First-principles data

With r²SCAN+rVV10, we obtain for Ni_n (n = 6) on O-precovered W(110) (½ ML O in threefold hollows, 2×1 periodicity) (lowest heaped or upright form) a minimum Ni-Ni interatomic distance in the cluster of 2.26 angstrom, a minimum distance to surface O atoms of 1.92 angstrom, a Σq_Bader over the cluster atoms of 0.07 e, a cluster net spin magnetic moment from Hirshfeld analysis of 3.1 μ_B and an E_adh, frozen free-cluster reference (positive = bound) of 10.78 eV.